First-principles data

Calculations on a neutral copper vacancy defect in tetragonal CuNb2Sn (P4/mmm, no. 123) (32-atom cell, from the pure elements) with SevenNet-0 (machine-learned potential) yield a formation energy of 1.30 eV.
Calculations on a neutral Y-on-Fe antisite in YFe3Ni2 (P6/mmm) (36-atom cell, from the pure elements) with r2SCAN+rVV10 yield a formation energy of 1.73 eV.